Simulation summary

rocksalt AlP was studied in DFT (r2SCAN), where its density of states within about 0.2 eV of the Fermi energy equals 0.288 states/eV per atom and its mean Fermi velocity ⟨v<sub>F</sub>⟩ equals 6.360 10⁵ m/s.
B2 CoAl was studied in DFT (PBE), where its density of states within about 0.2 eV of the Fermi energy equals 0.443 states/eV per atom and its mean Fermi velocity ⟨v<sub>F</sub>⟩ equals 3.066 10⁵ m/s.
Within DFT (LDA), CuGaO<sub>2</sub> in I4mm is found to have a density of states within about 0.2 eV of the Fermi energy of 0.473 states/eV per atom and a mean Fermi velocity ⟨v<sub>F</sub>⟩ of 3.615 10⁵ m/s.
AgAl in P-6m2 ((0001) biaxial strain, ε = +1.6%) was studied in SCAN, where its density of states within about 0.2 eV of the Fermi energy equals 0.254 states/eV per atom, its mean Fermi velocity ⟨v<sub>F</sub>⟩ equals 9.676 10⁵ m/s, its energy difference ΔE with respect to the unstrained lattice equals 4.123 meV per atom and its average in-plane normal stress (+ tensile, − compressive) equals 2.743 GPa.
zincblende FeN in F-43m was studied in DFT (PBE), where its density of states within about 0.2 eV of the Fermi energy equals 0.661 states/eV per atom, its mean Fermi velocity ⟨v<sub>F</sub>⟩ equals 3.657 10⁵ m/s, its direction-averaged Drude plasma frequency equals 5.389 eV and its bulk resistivity × MFP, directional mean equals 7.193 10⁻¹⁶ Ω m².
NiCu<sub>2</sub>Zn in P4/mmm (under an applied pressure of 12 GPa) was studied in DFT (r2SCAN), where its density of states within about 0.2 eV of the Fermi energy equals 0.254 states/eV per atom and its mean Fermi velocity ⟨v<sub>F</sub>⟩ equals 6.876 10⁵ m/s.
Within rev-vdW-DF2, Co<sub>4</sub>Al<sub>3</sub>Fe in P4/mmm ((100) biaxial strain, ε = +2%) is found to have a density of states within about 0.2 eV of the Fermi energy of 0.365 states/eV per atom, a near-E<sub>F</sub> spin polarization of 42.51 % and a highest spin magnetic moment among all atomic sites of 2.785 μ_B.
Sr<sub>2</sub>Pd<sub>4</sub>As<sub>2</sub>SbP in P4mm ((100) biaxial strain, ε = +2.4%) was studied in DFT (r2SCAN), where its density of states within about 0.2 eV of the Fermi energy equals 0.427 states/eV per atom, its energy difference ΔE with respect to the unstrained lattice equals 10.84 meV per atom and its average in-plane normal stress (+ tensile, − compressive) equals 3.529 GPa.
CoRu<sub>2</sub>Ni in Cm was studied in LDA (VWN), where its density of states within about 0.2 eV of the Fermi energy equals 1.386 states/eV per atom, its mean Fermi velocity ⟨v<sub>F</sub>⟩ equals 2.990 10⁵ m/s, its near-E<sub>F</sub> spin polarization equals -12.49 % and its highest spin magnetic moment among all atomic sites equals 0.627 μ_B.
Nb in Im-3m was studied in DFT (PBEsol), where its density of states within about 0.2 eV of the Fermi energy equals 1.552 states/eV per atom and its mean Fermi velocity ⟨v<sub>F</sub>⟩ equals 5.507 10⁵ m/s.
Within DFT (r2SCAN), PbSi<sub>3</sub>C<sub>2</sub>Ge<sub>2</sub> in P3m1 is found to have a density of states within about 0.2 eV of the Fermi energy of 0.192 states/eV per atom.
Hf<sub>2</sub>RuNiSi<sub>2</sub> in R-3m was studied in DFT (LDA) (remark: doubtful), where its density of states within about 0.2 eV of the Fermi energy equals 0.288 states/eV per atom.